DFT results

Formula; Space group; System; Functional; Remark; Result; experiment
tetragonal scheelite BiVO4; I41/a; (001) surface, 11.6 Å film; DFT (r2SCAN); -; ionization potential 7.46 eV; -
In4AlGaSe3S3; Cm; -; PBE+D3(BJ); -; volume 23.6 Å³ per atom; -
cubic ZrNb₃N₄; Pm3̄m, No. 221; -; DFT-PBEsol; doubtful: it includes the strain energy of another functional's geometry; energy of mixing from ZrN and NbN in the Fm-3m structure 0.805 meV/atom; -
orthorhombic indium arsenide; Imm2, No. 44; neutral In antisite on the As site (In_As), 32-atom simulation cell, +2.25% equibiaxial strain parallel to (110); DFT-PBE; -; "mean outward shift of the defect site's first shell of neighbours 0.114 Å; largest shift of a host atom 0.128 Å"; -
monoclinic Ga₂AlSbAs₂; Cm, No. 8; As-site Ge (Ge_As) (next to 1 Al and 3 Ga), 8.33% Ge doping; DFT (r2SCAN); -; "lattice constant a 13.67 Å; lattice constant b 4.100 Å; lattice constant c 5.871 Å; mean distance from the doped site to its 4 nearest neighbours 2.433 Å; change in volume per atom 0.052 %"; -
rhombohedral ordered Si₀.₅Ge₀.₅; R3̄m, No. 166; neutral Ge monovacancy (V_Ge), Ge-rich case, periodic cell with 52 atoms; DFT-PBE; doubtful; defect formation energy 3.20 eV; -
Cd2SeS; P-4m2; -; DFT-PBE; -; "density 4.997 g/cm³; mean distance to the nearest neighbour 2.606 Å; mean distance from S to its 4 nearest neighbours 2.585 Å; mean distance from Se to its 4 nearest neighbours 2.669 Å"; -
monoclinic Ta₅NbN₆; Pm, No. 6; neutral N monovacancy (V_N) (site 6 of 6), 24-site supercell; r2SCAN+rVV10; -; density of states within about 0.4 eV of the Fermi level 0.212 states/eV per atom; -
rock-salt zirconium nitride; Fm3̄m, No. 225; -; DFT-PBE; -; energy of formation -1.76 eV per atom; formation enthalpy = -366 kJ/mol, or -1.9 eV/atom (cubic)
tetragonal ordered Si₂.₅Ge₁.₅C(100) surface; I4̄m2, No. 119; 5.4 Å thick film; DFT (r2SCAN); -; work function 5.11 eV; -
trigonal HfZr₂N₃(101̄0) surface; P3̄m1, No. 164; 5.5 Å thick film; DFT (LDA); doubtful: it includes the strain energy of another functional's geometry; surface energy 3.19 J/m²; -
aluminum antimonide; -; -; DFT-PBE; -; "lattice constant a 6.232 Å; density 4.082 g/cm³; mean distance to the nearest neighbour 2.698 Å; mean distance from Sb to its 4 nearest neighbours 2.698 Å"; a = 6.136 Å (sphalerite, 298 K), density = 4.218 g/cm³ (sphalerite)